Simulation summary

formula & space group & case & theory & remark & result \\
\hline
amorphous indium gallium zinc oxide (In:Ga:Zn = 1:2:1 in atomic ratio) with interstitial oxygen & - & at a site where it rests at charge 0 as a peroxide ion, with O bonded to Ga at 1.93 Å, Zn at 2.11 Å, and O bonded to Ga at 1.93 Å, In at 2.23 Å, Fermi level at the conduction band minimum, against ½O2 & HSE06 & a learned potential made the glass; not checked against measurements, and a related check on crystals missed; a single hole may be bound too weakly; one site in one model & defect formation energy E^f[X^q] for q = -1 0.19 eV \\
gas-phase reaction Al(NH2)(NMe2)2 → Al(NMe2)2 + NH2 & - & - & ωB97M(2)//PBE0-D3(BJ) & not checked against measurements & bond strength as the dissociation enthalpy at T = 298 K 449.2 kJ mol⁻¹ \\
dissociative ionization of gas-phase MoOFCl by electron impact to give MoFCl⁺ + O + 2e⁻ & - & - & PBE0-D3(BJ)//ωB97X-D3(BJ) & not checked against measurements & thermochemical onset at 0 K 15.25 eV \\
Ga–As hydrolysis (cluster: GaCl$_2$(H$_2$O)-AsH$_2$, model for: GaAs, reagent and solvent: water) & - & pure-water hydrolysis, 3 explicit water molecules added & ωB97M-V/SMD//B3LYP-D4 & this method missed its lab check; the metal has fewer neighbors than in many solids, so may react far more easily than its film; the metal may hold too few waters; ωB97M-V's barriers on metals are below measured ones & Gibbs energy of activation at 25 °C taken as the largest increase from the reactants or any preceding minimum 68.1 kJ mol⁻¹; log10 of the per-bond transition state theory rate in s⁻¹ at 25 °C in pure H2O 0.9 \\
zinc and silicon co-doped AlN, hexagonal BN-like polymorph with planarity enforced, 8.33% and 8.33% of cation sites respectively & - & epitaxially strained to the (0001) plane of the wurtzite phase at +1% biaxial strain, single Al$_{40}$Zn$_4$Si$_4$N$_{48}$ SQS & LDA & not checked against measurements & ΔE vs. wurtzite film 351.1 meV per formula unit \\
shorted TiN/PbTiO$_3$/TiN ferroelectric capacitor (tetragonal P4mm film, all layers (001)-oriented) & - & 17 cation planes thick, ending in PbO, rock-salt TiN strained to fit the film, abrupt single-domain model & r2SCAN+rVV10 & not checked against measurements; the electrode is strained by up to 8.1%; carriers spilled into the film in r2SCAN+rVV10, so barriers and fields reflect a pinned band edge, not the interface & zero-field out-of-plane polarisation of the structure at the centre of the film 92.1 μC/cm²; mid-film electric displacement 92.2 μC/cm² \\
Hf2Si & I4/mcm & Hf-Si divacancy & r2SCAN & this method missed its lab check on diffusion in compounds & migration energy along the c axis 0.95 eV; Q∥c (formation plus migration), stoichiometric crystal at 300 °C 7.13 eV \\
hydroxylated m-ZrO$_2$(-111) surface (4.5 bridging OH/nm²) & - & reaction [C4H8O]H* + HfCl4 → [C4H8O]HfCl3* + HCl at a full inhibitor layer of butanal (bound by butanal + H* → C4H9O*; 3.0 per nm²), A = 1.33 nm² per cell & HSE06-D3(BJ)//r2SCAN+rVV10 & not checked against measurements; the separated products may be too high & reaction energy to the fully separated products, referenced to the separated reactants -1.63 eV \\
hydroxylated monoclinic HfO$_2$(-111) surface (2.3 terminal OH/nm², 2.3 bridging OH/nm²) & - & surface Hf atom (bonded to 6 O, and to N of the adsorbate; 1.8 Å below the adsorbate-free surface's top heavy atom) beside intact adsorbed BuNH2, adsorbed at a surface density of 0.76 × 10¹⁴ per cm² & HSE06 ΔSCF on r2SCAN+rVV10 geometries & its lab check passed, but had no case like this; its calibration, in a metal, may not carry over; less sure for a transition metal in a compound & E$_B$(Hf 4f7/2) (adsorbate-free surface E$_{vac}$ = 0, calibrated to one experimental line) 21.39 eV \\
a-InZnO (In:Zn = 1:3) & - & Zn atom (neighbours O at 1.97, 2.02 and 2.07 Å; H at 1.66 Å; nearest metal Zn at 2.60 Å; 1.66 Å from the defect) at interstitial H (charge -1; as H on metal; nearest metals Zn at 1.7 Å, Zn at 1.7 Å, Zn at 2.9 Å, In at 2.9 Å and Zn at 3.1 Å) & LAK ΔSCF on r2SCAN geometries & not checked against measurements; a learned potential made the glass; usually not the lowest form at this charge; without the cell's charged background, about 0.2 eV higher per unit of positive charge & Zn 2p binding energy relative to the average for zinc in the defect-free film 0.27 eV \\
beta-Ga2O3 & C2/m & K on Ga's site, on the 4i site with 6 O neighbours at a mean 2.00 Å & r2SCAN & - & net atomic charge of K from Bader analysis, defect charge state -2 0.78 e \\
first intermediate in the aqueous cleavage of the Si-Si bond of SiH2(OH)-SiH3 (a cluster model of silicon) by HF & - & 3 further explicit waters, etchant at 1 mol/L, associative path; at this point: adduct & ωB97M-V/SMD//B3LYP-D4 & - & Wiberg bond index of the Si–Si bond to the leaving group 0.94; IAO charge on the central Si atom 0.91 e; IAO partial charge of the leaving silicon atom 0.30 e; WBI(Si–F, new bond) 0.34 \\
Ag_Pd defect 4.5 Å below the Pd(111) surface & - & - & rev-vdW-DF2 & this method missed its lab check on pure metals & substitution energy of Ag for Pd relative to bulk Ag and bulk Pd -0.02 eV \\
OH-covered a-SiO$_2$ with 4.1 OH nm⁻² & - & reaction O-H* + O-Zr(NMe2)3* → (O)2Zr(NMe2)2* + HNMe2 (later ligand exchange; following O-H* + Zr(NMe2)4 → O-Zr(NMe2)3* + HNMe2; the grafted Zr is bonded to one O of the surface), A = 1.45 nm² per surface cell & transition-state theory on rev-vdW-DF2//r2SCAN+rVV10 & r2SCAN+rVV10 missed its lab check on barriers; may be largely strain; one patch of a glass that a learned potential made & log k (base 10, s⁻¹), 100 °C 11.9; log k (base 10, s⁻¹), 200 °C 12.0; log k (base 10, s⁻¹), 300 °C 12.1; log k (base 10, s⁻¹), 400 °C 12.2 \\
the gas-phase dissociation GeCl3(O2CH)⁺ → GeCl2(O2CH) + Cl⁺ & - & - & ωB97M-V//ωB97X-D3(BJ) & not checked against measurements & ΔE$_{diss}$(0 K) 6.30 eV \\
oxygen at the coincidence-lattice interface of iridium (111) with the nitrogen-terminated (0001) face of WC-type TaN & - & area per solute 1.02 nm², supercell with 16:13 surface cells, rotation angle 13.9°, in-plane strains in TaN of 2.7% and 2.7% & RPBE & the same calculation in r2SCAN missed its lab check; an idealized interface, with no sites tried inside the TaN; the fracture surfaces are metastable & change in Griffith work of interfacial separation per solute atom (Rice-Wang, negative if embrittling), solute on the iridium fracture surface -1.99 eV \\
bond scission of adsorbed N$_2$H$_4$ that gives NH$_2$NH* and H* on copper (111) & - & - & RPBE//rev-vdW-DF2 & - & E$_a$ from the adsorbed reactant 1.52 eV; E$_{TS}$ − E(gas-phase reactant) 1.32 eV \\
layered hexagonal (held flat) GaN with Y on 41.7% of the cation sites & - & stress-free, one quasi-random Ga28Y20N48 cell & LDA & not checked against measurements & a-axis lattice constant 3.590 Å; unit-cell dimension along the c axis 4.714 Å \\
hexagonal lanthanum(III) oxide & - & interstitial H atom, charge state +1, Cs symmetry & r2SCAN & the structure may be metastable in r2SCAN & H–O bond length at the defect 0.972 Å; H···O distance from the defect H atom to the nearest acceptor it points toward 2 Å; net integrated spin magnetization 0 μB \\
(10-10)-oriented β-phase Si$_3$N$_4$ with 3 Cl in place of each of 3.0 N atoms per nm² of its originally bare surface & - & surface area of 1.32 nm² per cell & r2SCAN+rVV10 & a rebuilt layer, which a real surface needn't reach; this coverage is unstable against its neighbours, or a lower structure was missed & pre-modification mean Bader charge, lifted surface Si bonded to 1 added Cl 3.16 e; average Bader charge after modification on lifted surface Si bonded to 1 added Cl 3.14 e; average length of the intact Si–N back bonds before surface modification (lifted surface Si bonded to 1 added Cl) 1.672 Å; average length of the intact Si–N back bonds after surface modification (lifted surface Si bonded to 1 added Cl) 1.751 Å \\
the reaction N(CH3)3* → CH3N(CH2)CH3* + H* on Al/Ni-terminated NiAl(110) & - & - & harmonic transition-state theory on r2SCAN+rVV10//rev-vdW-DF2 & the same calculation in rev-vdW-DF2 missed its lab check on barriers & lg(k$_{fwd}$/s⁻¹) at 200 °C 0.9; lg(k$_{fwd}$/s⁻¹) at 300 °C 2.9; lg(k$_{fwd}$/s⁻¹) at 400 °C 4.4; log10 of the backward rate constant in site⁻¹ s⁻¹ at 300 °C and unit coverages 4.8; log10 of the reaction probability per incident gas molecule at 300 °C -4.9 \\
low-density amorphous InGaZnO$_4$ (5.53 g/cm³) & - & O atom (bonded to 1 Ga and 3 Zn; to 1 Ga and 2 Zn without the defect; 2.98 Å from the defect) at interstitial H (charge -1; as a hydroxyl; nearest metals Zn at 2.3 Å, In at 2.6 Å, Zn at 2.9 Å, In at 2.9 Å and Ga at 2.9 Å) & r2SCAN & not checked against measurements; a learned potential made the glass; metals trap two of the electrons, and in HSE06 such forms are almost never as stable as charge +1; without the cell's charged background, about 0.2 eV higher per unit of positive charge; with the core hole its sign may differ & initial-state chemical shift of the O 1s binding energy from its mean in the defect-free film 0.20 eV; ΔE$_B$(O 1s, initial state) with respect to the same site in the defect-free cell 0.63 eV \\
amorphous oxide with a metal composition of In:Ga:Zn = 3:1:2 & - & O atom (bonded to 2 In and 1 Ga; 3.72 Å from the defect) at interstitial H (charge -1; as H on metal; nearest metals Zn at 1.7 Å, In at 2.0 Å, Ga at 2.9 Å, Zn at 2.9 Å and Zn at 3.2 Å) & r2SCAN & not checked against measurements; a learned potential made the glass; usually not the lowest form at this charge; without the cell's charged background, about 0.2 eV higher per unit of positive charge; with the core hole its sign may differ & initial-state chemical shift of the O 1s binding energy from its mean in the defect-free film 0.26 eV; ΔE$_B$(O 1s, initial state) with respect to the same site in the defect-free cell -0.17 eV \\
sinoite (disilicon dinitride oxide) & - & Sr substituting for Si & DD-RSH-CAM & this charge state isn't settled & minimum Sr–O interatomic distance in charge state -1 2.18 Å; Sr off-site displacement, q = -1 1.99 Å; minimum Sr–O interatomic distance in charge state -2 2.18 Å; Sr off-site displacement, q = -2 0.86 Å \\
the aqueous conversion of [Zn(C2H3N3)(H2O)5]²⁺ (octahedral, singlet, ligand bound by 1 ring N, protonated at ring N) to [Zn(C2H3N3)(H2O)4]²⁺ (trigonal bipyramidal, singlet, ligand bound by 1 ring N, protonated at ring N) & - & balanced by liquid water; ligand, in any protonation state: 1,2,3-triazole & r2SCAN-D4/SMD//B3LYP-D4 with no outer waters & not checked against measurements & change in standard Gibbs free energy at 25 °C 11.9 kJ mol⁻¹ \\
amorphous oxide with a metal composition of In:Ga:Zn = 2:1:1 & - & O atom (bonded to 1 In and 2 Ga; 3.41 Å from the defect) at an O vacancy holding two H (charge 0; as two H on metals; the missing O was bonded to 2 Ga and 1 Zn; nearest metals Ga at 1.9 Å, Zn at 1.9 Å, Ga at 2.2 Å, Ga at 2.8 Å and In at 3.6 Å) & HSE06 on r2SCAN geometries & such values missed their lab check; a learned potential made the glass; includes a lasting rearrangement of the glass & ¹⁷O QCC (C_Q) 5.58 MHz \\
D011 Al$_3$Ni & - & - & RPBE & not checked against measurements & electron-phonon coupling parameter 0.324; λ$_{tr}$ (∥ a) 0.300; transport electron-phonon coupling constant λ$_{tr}$ along b 0.327; c-axis transport electron–phonon coupling constant 0.315; ω$_{log}$ 22.5 meV \\
amorphous In-Ga-Zn oxide (In:Ga:Zn = 5:1:6) & - & In atom (neighbours O at 2.13, 2.15, 2.15, 2.20, 2.22 and 2.42 Å; nearest metal Zn at 3.02 Å; 4.27 Å from the defect) at an O vacancy (charge +1; the missing O was bonded to 1 In, 1 Ga and 2 Zn; nearest metals Zn at 1.8 Å, Zn at 1.8 Å, In at 2.6 Å, Ga at 2.9 Å and Zn at 3.5 Å) & LAK on r2SCAN geometries & not checked against measurements; a learned potential made the glass; it may ionize in a larger cell; the isotropic part lacks core polarization; this form is never the stable one in HSE06 & ¹¹⁵In isotropic hyperfine coupling constant 57.3 MHz; smallest-magnitude principal value of the ¹¹⁵In hyperfine tensor 56.9 MHz; second-strongest principal hyperfine coupling to the indium-115 nucleus 57.1 MHz; principal value of A(¹¹⁵In) with the largest magnitude 57.9 MHz \\
the reaction cyclo[CCH(O)CHCHCHCH]* + O* → cyclo[CCH(O)CCHCHCH]* + OH* on Mo(111) & - & - & r2SCAN+rVV10//rev-vdW-DF2 & not checked against measurements & reaction energy with each species adsorbed separately 0.47 eV \\
1T-hafnium disulphide & - & interstitial O atom & DD-RSH-CAM & - & minimum O–S interatomic distance in charge state 0 1.71 Å; minimum O–Hf interatomic distance in charge state -2 1.94 Å \\
missing O atom with 2 H atoms added, near the boundary of amorphous Al$_2$O$_3$ on amorphous InGa$_3$Zn$_2$O$_8$ & - & 0.3 Å into the a-InGa$_3$Zn$_2$O$_8$ from interface 1 & HSE06 & one site in one model; one charge is only metastable; the glass itself may hold the carrier; this method missed its lab check & trap energy E$_T$ − E$_V$ for the +2/0 transition, with respect to the a-InGa$_3$Zn$_2$O$_8$ valence band 3.37 eV \\
pristine (0001) facet of Ru & - & ordered monolayer of the phosphonic acid C11H25O3P (R-PO(OH)2 → RPO3H* + ½ H2, R = undecyl) & r2SCAN+rVV10 on rev-vdW-DF2 geometries & not checked against measurements; a small difference, which magnifies errors & ΔE$_{rxn}$ per additional molecule for a coverage change from 3.17 to 3.97 nm⁻² (exothermic if negative) -3.5 eV; ΔE$_{rxn}$ per additional molecule for a coverage change from 3.97 to 4.54 nm⁻² (exothermic if negative) -4.0 eV \\